Calculated properties

According to scalar-relativistic CCSD(T), a free pair of neutral cadmium and barium atoms (lowest-energy electronic solution found, vs. two non-interacting atoms) (remark: not checked against measurements) has a pair interaction energy at an interatomic distance of 1.1 Å of 192.5 eV, a pair interaction energy at an interatomic distance of 1.2 Å of 126.7 eV, a pair interaction energy at an interatomic distance of 1.3 Å of 85.50 eV, a pair interaction energy at an interatomic distance of 1.4 Å of 58.89 eV, a pair interaction energy at an interatomic distance of 1.5 Å of 41.26 eV and a pair interaction energy at an interatomic distance of 1.6 Å of 29.32 eV.

According to scalar-relativistic r²SCAN, a free pair of neutral magnesium and argon atoms (lowest-energy electronic solution found, vs. two non-interacting atoms) (remark: not checked against measurements) has a pair interaction energy at an interatomic distance of 2.6 Å of 0.518 eV, a pair interaction energy at an interatomic distance of 2.8 Å of 0.337 eV, a pair interaction energy at an interatomic distance of 3 Å of 0.215 eV, a pair interaction energy at an interatomic distance of 3.25 Å of 0.117 eV, a pair interaction energy at an interatomic distance of 3.5 Å of 0.059 eV and a pair interaction energy at an interatomic distance of 3.75 Å of 0.027 eV.

According to scalar-relativistic LDA, a free pair of neutral titanium and tungsten atoms (lowest-energy electronic solution found, vs. two non-interacting atoms) (remark: not checked against measurements; lacks spin-orbit coupling, which matters here) has a pair interaction energy at an interatomic distance of 1.6 Å of -1.815 eV, a pair interaction energy at an interatomic distance of 1.8 Å of -5.056 eV and a pair interaction energy at an interatomic distance of 2 Å of -5.655 eV.

At the scalar-relativistic PBE0 level, a free pair of neutral krypton and thallium atoms (lowest-energy electronic solution found, vs. two non-interacting atoms) (remark: not checked against measurements) shows a pair interaction energy at an interatomic distance of 0.8 Å of 667.1 eV, a pair interaction energy at an interatomic distance of 0.9 Å of 413.3 eV and a pair interaction energy at an interatomic distance of 1 Å of 261.2 eV.

According to scalar-relativistic Hartree-Fock, a free pair of neutral rhodium and rhenium atoms (lowest-energy electronic solution found, vs. two non-interacting atoms) (remark: not checked against measurements; lacks spin-orbit coupling, which matters here) has a pair interaction energy at an interatomic distance of 1.1 Å of 144.3 eV, a pair interaction energy at an interatomic distance of 1.2 Å of 88.99 eV, a pair interaction energy at an interatomic distance of 1.3 Å of 54.99 eV, a pair interaction energy at an interatomic distance of 1.4 Å of 34.15 eV, a pair interaction energy at an interatomic distance of 1.5 Å of 21.63 eV and a pair interaction energy at an interatomic distance of 1.6 Å of 14.28 eV.

At the scalar-relativistic MP2 level, a free pair of neutral oxygen and iridium atoms (lowest-energy electronic solution found, vs. two non-interacting atoms) (remark: not checked against measurements) shows a pair interaction energy at an interatomic distance of 0.5 Å of 915.0 eV, a pair interaction energy at an interatomic distance of 0.6 Å of 495.8 eV and a pair interaction energy at an interatomic distance of 0.7 Å of 270.9 eV.

According to scalar-relativistic MP2, a free pair of neutral vanadium and strontium atoms (lowest-energy electronic solution found, vs. two non-interacting atoms) (remark: not checked against measurements; less sure, as one determinant describes the pair poorly) has a pair interaction energy at an interatomic distance of 1.3 Å of 33.46 eV, a pair interaction energy at an interatomic distance of 1.8 Å of 4.404 eV, a pair interaction energy at an interatomic distance of 2 Å of 2.093 eV, a pair interaction energy at an interatomic distance of 2.2 Å of 1.328 eV and a pair interaction energy at an interatomic distance of 2.6 Å of 1.097 eV.

According to scalar-relativistic CCSD(T), a free pair of neutral xenon and lutetium atoms (lowest-energy electronic solution found, vs. two non-interacting atoms) (remark: not checked against measurements) has a pair interaction energy at an interatomic distance of 1.3 Å of 96.12 eV, a pair interaction energy at an interatomic distance of 1.4 Å of 67.52 eV, a pair interaction energy at an interatomic distance of 1.5 Å of 47.92 eV, a pair interaction energy at an interatomic distance of 1.6 Å of 33.95 eV, a pair interaction energy at an interatomic distance of 1.8 Å of 17.39 eV and a pair interaction energy at an interatomic distance of 2 Å of 9.056 eV.

According to scalar-relativistic MP2, an isolated pair of neutral Ti and La atoms (lowest electronic state found, relative to the separate atoms) (remark: not checked against measurements) has a pair interaction energy at an interatomic distance of 0.9 Å of 252.0 eV, a pair interaction energy at an interatomic distance of 1 Å of 160.5 eV, a pair interaction energy at an interatomic distance of 1.1 Å of 103.3 eV, a pair interaction energy at an interatomic distance of 1.2 Å of 67.66 eV, a pair interaction energy at an interatomic distance of 1.3 Å of 43.89 eV and a pair interaction energy at an interatomic distance of 1.4 Å of 27.37 eV.

At the scalar-relativistic ωB97M-V level, a free pair of neutral boron and tantalum atoms (lowest-energy electronic solution found, vs. two non-interacting atoms) (remark: not checked against measurements; lacks spin-orbit coupling, which matters here) shows a pair interaction energy at an interatomic distance of 0.7 Å of 186.5 eV, a pair interaction energy at an interatomic distance of 0.8 Å of 110.0 eV, a pair interaction energy at an interatomic distance of 0.9 Å of 65.21 eV, a pair interaction energy at an interatomic distance of 1 Å of 39.00 eV, a pair interaction energy at an interatomic distance of 1.1 Å of 23.32 eV and a pair interaction energy at an interatomic distance of 1.2 Å of 13.63 eV.

According to scalar-relativistic ωB97M-V, a free pair of neutral arsenic and krypton atoms (lowest-energy electronic solution found, vs. two non-interacting atoms) (remark: not checked against measurements) has a pair interaction energy at an interatomic distance of 1.3 Å of 46.69 eV, a pair interaction energy at an interatomic distance of 1.4 Å of 31.83 eV, a pair interaction energy at an interatomic distance of 1.5 Å of 21.77 eV, a pair interaction energy at an interatomic distance of 1.6 Å of 14.98 eV, a pair interaction energy at an interatomic distance of 1.8 Å of 7.319 eV and a pair interaction energy at an interatomic distance of 2 Å of 3.864 eV.

At the scalar-relativistic Hartree-Fock level, a free pair of neutral xenon and rhenium atoms (lowest-energy electronic solution found, vs. two non-interacting atoms) (remark: not checked against measurements; lacks spin-orbit coupling, which matters here) shows a pair interaction energy at an interatomic distance of 2 Å of 8.937 eV, a pair interaction energy at an interatomic distance of 2.2 Å of 4.985 eV, a pair interaction energy at an interatomic distance of 2.4 Å of 3.020 eV, a pair interaction energy at an interatomic distance of 2.6 Å of 1.949 eV, a pair interaction energy at an interatomic distance of 2.8 Å of 1.297 eV and a pair interaction energy at an interatomic distance of 3 Å of 0.870 eV.

According to scalar-relativistic Hartree-Fock, a free pair of neutral calcium and cesium atoms (lowest-energy electronic solution found, vs. two non-interacting atoms) (remark: not checked against measurements) has a pair interaction energy at an interatomic distance of 0.25 Å of 11162.4 eV, a pair interaction energy at an interatomic distance of 0.3 Å of 7211.0 eV, a pair interaction energy at an interatomic distance of 0.35 Å of 4877.5 eV, a pair interaction energy at an interatomic distance of 0.4 Å of 3442.5 eV, a pair interaction energy at an interatomic distance of 0.45 Å of 2515.8 eV and a pair interaction energy at an interatomic distance of 0.5 Å of 1880.4 eV.

At the scalar-relativistic Hartree-Fock level, a free pair of neutral sodium and krypton atoms (lowest-energy electronic solution found, vs. two non-interacting atoms) (remark: not checked against measurements) shows a pair interaction energy at an interatomic distance of 0.2 Å of 7624.0 eV, a pair interaction energy at an interatomic distance of 0.25 Å of 4802.5 eV, a pair interaction energy at an interatomic distance of 0.3 Å of 3151.6 eV, a pair interaction energy at an interatomic distance of 0.35 Å of 2145.2 eV, a pair interaction energy at an interatomic distance of 0.4 Å of 1515.1 eV and a pair interaction energy at an interatomic distance of 0.45 Å of 1108.7 eV.

According to scalar-relativistic r²SCAN, a free pair of neutral calcium and hafnium atoms (lowest-energy electronic solution found, vs. two non-interacting atoms) (remark: not checked against measurements) has a pair interaction energy at an interatomic distance of 0.7 Å of 600.2 eV, a pair interaction energy at an interatomic distance of 0.8 Å of 359.8 eV and a pair interaction energy at an interatomic distance of 0.9 Å of 221.3 eV.

According to scalar-relativistic LDA, a free pair of neutral phosphorus and cobalt atoms (lowest-energy electronic solution found, vs. two non-interacting atoms) (remark: not checked against measurements) has a pair interaction energy at an interatomic distance of 0.5 Å of 788.2 eV, a pair interaction energy at an interatomic distance of 0.6 Å of 454.2 eV, a pair interaction energy at an interatomic distance of 0.7 Å of 265.0 eV, a pair interaction energy at an interatomic distance of 0.8 Å of 149.0 eV, a pair interaction energy at an interatomic distance of 0.9 Å of 84.56 eV and a pair interaction energy at an interatomic distance of 1 Å of 49.20 eV.

At the scalar-relativistic PBE0 level, a free pair of neutral beryllium and zinc atoms (lowest-energy electronic solution found, vs. two non-interacting atoms) (remark: not checked against measurements) shows a pair interaction energy at an interatomic distance of 0.1 Å of 8511.1 eV, a pair interaction energy at an interatomic distance of 0.125 Å of 5928.5 eV, a pair interaction energy at an interatomic distance of 0.15 Å of 4312.0 eV, a pair interaction energy at an interatomic distance of 0.2 Å of 2459.4 eV, a pair interaction energy at an interatomic distance of 0.25 Å of 1509.6 eV and a pair interaction energy at an interatomic distance of 0.3 Å of 987.1 eV.

At the scalar-relativistic Hartree-Fock level, a free pair of neutral manganese and tantalum atoms (lowest-energy electronic solution found, vs. two non-interacting atoms) (remark: not checked against measurements) shows a pair interaction energy at an interatomic distance of 0.3 Å of 10046.9 eV, a pair interaction energy at an interatomic distance of 0.35 Å of 6675.9 eV, a pair interaction energy at an interatomic distance of 0.4 Å of 4521.7 eV, a pair interaction energy at an interatomic distance of 0.45 Å of 3139.2 eV, a pair interaction energy at an interatomic distance of 0.5 Å of 2240.5 eV and a pair interaction energy at an interatomic distance of 0.6 Å of 1209.5 eV.

At the scalar-relativistic LDA level, a free pair of neutral oxygen and gallium atoms (lowest-energy electronic solution found, vs. two non-interacting atoms) (remark: not checked against measurements) shows a pair interaction energy at an interatomic distance of 0.4 Å of 950.3 eV, a pair interaction energy at an interatomic distance of 0.45 Å of 666.8 eV, a pair interaction energy at an interatomic distance of 0.5 Å of 478.9 eV, a pair interaction energy at an interatomic distance of 0.6 Å of 262.8 eV, a pair interaction energy at an interatomic distance of 0.7 Å of 153.3 eV and a pair interaction energy at an interatomic distance of 0.8 Å of 91.47 eV.

According to scalar-relativistic CCSD(T), an isolated pair of neutral Ru and Rh atoms (lowest electronic state found, relative to the separate atoms) (remark: not checked against measurements; less sure, as one determinant describes the pair poorly) has a pair interaction energy at an interatomic distance of 1.8 Å of -0.234 eV and a pair interaction energy at an interatomic distance of 2 Å of -2.394 eV.

According to scalar-relativistic ωB97M-V, a homonuclear pair of neutral phosphorus atoms in isolation (lowest-energy electronic solution found, vs. two non-interacting atoms) (remark: not checked against measurements) has a pair interaction energy at an interatomic distance of 0.4 Å of 1108.3 eV, a pair interaction energy at an interatomic distance of 0.45 Å of 812.2 eV, a pair interaction energy at an interatomic distance of 0.5 Å of 598.5 eV, a pair interaction energy at an interatomic distance of 0.6 Å of 342.9 eV, a pair interaction energy at an interatomic distance of 0.7 Å of 210.7 eV and a pair interaction energy at an interatomic distance of 0.8 Å of 136.5 eV.

At the scalar-relativistic Hartree-Fock level, an isolated pair of neutral Ge and Se atoms (lowest electronic state found, relative to the separate atoms) (remark: not checked against measurements) shows a pair interaction energy at an interatomic distance of 2 Å of -2.512 eV.

According to scalar-relativistic LDA, a free pair of neutral antimony and tellurium atoms (lowest-energy electronic solution found, vs. two non-interacting atoms) (remark: not checked against measurements) has a pair interaction energy at an interatomic distance of 0.35 Å of 9614.7 eV, a pair interaction energy at an interatomic distance of 0.4 Å of 6730.9 eV, a pair interaction energy at an interatomic distance of 0.45 Å of 4876.7 eV, a pair interaction energy at an interatomic distance of 0.5 Å of 3609.3 eV, a pair interaction energy at an interatomic distance of 0.6 Å of 2035.7 eV and a pair interaction energy at an interatomic distance of 0.7 Å of 1196.3 eV.

At the scalar-relativistic MP2 level, a free pair of neutral rhodium and tungsten atoms (lowest-energy electronic solution found, vs. two non-interacting atoms) (remark: not checked against measurements; less sure, as one determinant describes the pair poorly) shows a pair interaction energy at an interatomic distance of 1 Å of 223.4 eV.